Ra3CdTa2O9 (space group P-3m1) / r²SCAN / heat of formation -2.99 eV/atom
AuGaI2Br2 (space group P1) / HSE06 / calculated E_gap 3.31 eV